Formula & System & Functional & Remark & Result \\
\hline
the gas-phase reaction HfCl3(NHiPr) → HfCl3(NH2) + propene & - & PBE0-D3(BJ) & not checked against measurements & ΔrH(298 K) 85.8 kJ mol⁻¹; ΔS of reaction at T = 298 K and p = 1 bar 194 J/(mol K) \\
gas-phase reaction AlH2Cp → AlH + CpH & - & optB88-vdW//PBE0-D3(BJ) & the same calculation in ωB97M-V missed its lab check & heat of reaction, ΔH, at 298 K 186.7 kJ mol⁻¹ \\
gas-phase reaction Sc(dmap)3 + H2O → Sc(OH)(dmap)2 + Hdmap & dmap: 1-dimethylamino-2-propoxo & PBE0-D3(BJ) & not checked against measurements & ΔrH(298 K) 10.4 kJ mol⁻¹; ΔS of reaction at T = 298 K and p = 1 bar 77 J/(mol K) \\
gas-phase reaction HfCpCl3 + cyclo[OSiH2OSiH2] → Hf(OSiH2OSiH2(cyclo[CHCHCHCHCH]))Cl3 & second reactant: a molecular model of a siloxane ring of two Si; surface modeled: silica & r2SCAN-D4//ωB97X-D3(BJ) & not checked against measurements & reaction enthalpy ΔH$_{r}$ (298 K) -53.8 kJ mol⁻¹ \\
gas-phase reaction AlHI2 → AlI2 + H & - & r2SCAN+rVV10//PBE0-D3(BJ) & not checked against measurements & heat of reaction, ΔH, at 298 K 316.3 kJ mol⁻¹ \\
gas-phase reaction AlH(N(CH3)2)2 → AlH2(N(CH3)2) + CH3NCH2 & - & ωB97M(2)//PBE0-D3(BJ) & the same calculation in ωB97M-V missed its lab check & heat of reaction, ΔH, at 298 K 167.5 kJ mol⁻¹ \\
gas-phase reaction BMe2(NHMe) → BHMe2 + HN=CH2 & - & r2SCAN-D4//PBE0-D3(BJ) & not checked against measurements & ΔrH(298 K) 251.0 kJ mol⁻¹ \\
gas-phase protolysis Ni(CH2CHCH2)Cp + N2H4 → Ni(NH2NH)Cp + CH3CHCH2 & - & PW6B95-D3(BJ)//ωB97X-D3(BJ) & the same calculation in ωB97M-V missed its lab check on transition metals' reaction enthalpies & reaction enthalpy ΔH$_{r}$ (298 K) 20.5 kJ mol⁻¹ \\
protolytic ligand substitution of WF6(g) with (CH3)2NNH2(g) that produces W(CH3N(CH3)NH)F5(g) and releases HF(g) & - & CCSD(T)//ωB97X-D3(BJ) & the same calculation in ωB97M-V missed its lab check on transition metals' reaction enthalpies & reaction enthalpy ΔH$_{r}$ (298 K) -29.3 kJ mol⁻¹ \\
the gas-phase reaction Mo(OtBu)4 → Mo(OH)(OtBu)3 + Me2C=CH2 & - & PBE0-D3(BJ) & not checked against measurements; a ground state's spin is unsure & ΔrH(298 K) 64.6 kJ mol⁻¹; ΔS of reaction at T = 298 K and p = 1 bar 207 J/(mol K) \\
gas-phase reaction Si(CH3)3(OC(CF3)(CHC(CF3)(O))) → Si(CH3)2(OC(CF3)(CHC(CF3)(O))) + CH3 & - & r2SCAN-D4//PBE0-D3(BJ) & - & heat of reaction, ΔH, at 298 K 120.3 kJ mol⁻¹ \\
gas-phase reaction ZrCp2(OtBu)2 → ZrCp2(OH)(OtBu) + Me2C=CH2 & - & r2SCAN-D4//PBE0-D3(BJ) & not checked against measurements & ΔrH(298 K) 72.0 kJ mol⁻¹ \\